{"formula": "film of Rh(001) on thortveitite-structured Sc2Si2O7(110)", "xc": "r²SCAN+rVV10", "vertical distance across the interface [Å]": 1.85}
{"formula": "olivine-type BeAl2O4(101) deposited on orthorhombic Sr2Sn(100)", "xc": "r²SCAN+rVV10", "separation work [J m-2]": 1.83, "shortest interatomic distance across the interface [Å]": 2.33, "interface dipole [eV]": 0.377}
{"formula": "P-6m2 WN(10-12) on P63/mmc CuAlO2(10-10)", "xc": "r²SCAN+rVV10 with HSE06 band edges", "remark": "this method failed a lab check: a barrier's change between two metals on one substrate", "electron injection barrier [eV]": 1.01, "hole injection barrier [eV]": 2.49}
{"formula": "orthorhombic W2C(101) deposited on rhombohedral RbDyO2(0001)", "xc": "r²SCAN+rVV10", "remark": "this method failed a lab check: work of separation", "separation work [J m-2]": 0.436}
{"formula": "tetragonal InGaAs2(100) [zincblende (110)] deposited on trigonal BaMg2Sb2(0001)", "xc": "r²SCAN+rVV10", "separation work [J m-2]": 0.757, "shortest interatomic distance across the interface [Å]": 2.56, "interface dipole [eV]": 0.803}
{"formula": "P6/mmm LaCu2(10-11) on I41/amd Mo2N(001), fit 2", "xc": "r²SCAN+rVV10", "separation work [J m-2]": 2.73, "shortest interatomic distance across the interface [Å]": 2.00, "work function of LaCu2 minus that of Mo2N [eV]": -0.557}
{"formula": "fcc Cu(111) deposited on 413 MAX phase AlTi4N3(0001)", "xc": "r²SCAN+rVV10", "separation work [J m-2]": 4.32, "shortest interatomic distance across the interface [Å]": 2.47, "work function of Cu minus that of AlTi4N3 [eV]": -0.0757}
{"formula": "tetragonal Sn(101) deposited on orthorhombic YSi(010)", "xc": "r²SCAN+rVV10", "separation work [J m-2]": 1.65, "shortest interatomic distance across the interface [Å]": 3.10, "work function of Sn minus that of YSi [eV]": 1.72}
{"formula": "rock-salt InTe(111) deposited on cubic LaNi2(111)", "xc": "r²SCAN+rVV10", "separation work [J m-2]": 2.38, "shortest interatomic distance across the interface [Å]": 2.52, "work function of InTe minus that of LaNi2 [eV]": 1.44}
{"formula": "tetragonal Sr2TiO4(110)/orthorhombic Ba2ZnSb2(010) heterostructure", "xc": "r²SCAN+rVV10 with HSE06 band edges", "hole barrier from Sr2TiO4 into Ba2ZnSb2 [eV]": -3.32, "electron barrier from Ba2ZnSb2 into Sr2TiO4 [eV]": -0.396}
{"formula": "2D heterostructure SnSe2/In2Se3-oct", "xc": "HSE06 with r²SCAN's spin-orbit shift", "theoretical energy gap of In2Se3-oct [eV]": 1.50, "theoretical energy gap of SnSe2 [eV]": 1.45}
{"formula": "monoclinic Nb2O5(100) deposited on hexagonal Na3P(0001)", "xc": "r²SCAN+rVV10", "separation work [J m-2]": 0.783, "shortest interatomic distance across the interface [Å]": 2.32, "interface dipole [eV]": 1.78}